Relaxed structures from a DFT study of the aqueous cleavage of the Si-O bond of Si(CH3)2(OH)-OSi(OH)3 (a cluster model of a low-k organosilicate) by F⁻ with NH4⁺; 3 further explicit waters, its parts already together

They can include metastable forms and fragments. Learned potentials proposed many of the starting structures.

The reactants' complex (2 C, 1 F, 20 H, 1 N, 8 O and 2 Si atoms, singlet), relaxed in B3LYP-D4 in a continuum of water:
34
pbc="F F F"
C -0.742 2.542 -0.577
Si 0.717 1.493 -1.034
C 1.6 2.073 -2.554
O 1.844 1.446 0.189
O 0.169 -0.056 -1.267
Si 0.454 -1.621 -0.902
O 1.947 -2.071 -1.388
O -0.566 -2.608 -1.693
O 0.242 -1.824 0.718
F 0.993 0.12 2.201
N -1.505 0.553 2.896
O 3.852 -0.322 -0.525
O -3.168 -2.32 -1.014
O -2.352 -1.871 1.586
H -1.482 2.55 -1.394
H -1.238 2.157 0.327
H -0.432 3.582 -0.385
H 2.452 1.414 -2.788
H 0.919 2.076 -3.421
H 1.984 3.098 -2.418
H 1.539 1.006 1.039
H 2.702 -1.499 -1.091
H -1.537 -2.514 -1.502
H 0.577 -1.093 1.325
H -1.888 1.41 2.485
H -1.993 -0.276 2.499
H -0.472 0.461 2.661
H -1.641 0.58 3.912
H 3.245 0.387 -0.202
H 4.316 -0.637 0.266
H -3.559 -1.513 -1.383
H -3.025 -2.124 -0.057
H -2.547 -2.616 2.175
H -1.405 -1.983 1.318

The products' complex (2 C, 1 F, 20 H, 1 N, 8 O and 2 Si atoms, singlet), relaxed in B3LYP-D4 in a continuum of water:
34
pbc="F F F"
C -3.451 -0.213 0.446
Si -2.18 -1.189 -0.499
C -2.263 -3.014 -0.148
O -0.696 -0.592 -0.342
O 0.944 2.797 2.87
Si 1.137 1.57 1.803
O 1.236 0.15 2.616
O 2.511 1.857 0.956
O -0.189 1.611 0.852
F -2.616 -1.039 -2.091
N 0.875 0.449 -2.271
O 0.051 3.102 -1.469
O 3.172 -0.266 -0.639
O 1.356 -1.784 0.699
H -3.248 -0.276 1.528
H -3.424 0.85 0.158
H -4.469 -0.595 0.267
H -2.005 -3.211 0.907
H -1.55 -3.569 -0.779
H -3.273 -3.416 -0.331
H 1.707 3.074 3.399
H 1.32 -0.663 2.057
H 2.842 1.13 0.372
H -0.45 0.73 0.389
H 0.746 0.131 -3.235
H 0.697 1.47 -2.2
H 1.836 0.241 -1.95
H 0.199 -0.038 -1.609
H -0.057 2.682 -0.583
H 0.737 3.775 -1.346
H 4.081 -0.591 -0.709
H 2.655 -0.977 -0.184
H 1.26 -2.741 0.806
H 0.508 -1.445 0.258

An intermediate (2 C, 1 F, 20 H, 1 N, 8 O and 2 Si atoms, singlet), relaxed in B3LYP-D4 in a continuum of water:
34
pbc="F F F"
C -2.62 -2.019 -0.687
Si -1.861 -0.3 -0.598
C -2.204 0.829 0.863
O -0.837 0.232 -1.891
O -0.307 -0.935 0.193
Si 0.796 -2 -0.319
O 2.245 -1.775 0.403
O 0.916 -1.876 -1.962
O 0.466 -3.563 0.09
F -3.208 0.409 -1.545
N 0.792 0.502 2.277
O 1.222 1.877 -1.327
O 0.982 3.069 1.133
O 3.35 0.622 -0.14
H -3.701 -1.998 -0.886
H -2.444 -2.578 0.246
H -2.146 -2.595 -1.502
H -3.222 1.242 0.839
H -1.499 1.677 0.86
H -2.068 0.293 1.816
H -1.354 0.63 -2.608
H 2.695 -0.906 0.233
H 0.371 -1.124 -2.283
H -0.39 -3.919 -0.19
H 0.332 -0.062 1.513
H 0.215 0.482 3.123
H 0.903 1.49 1.947
H 1.712 0.105 2.49
H 1.389 2.399 -2.127
H 0.463 1.273 -1.547
H 1.808 3.546 1.306
H 1.064 2.741 0.205
H 2.613 1.102 -0.592
H 3.525 1.131 0.666
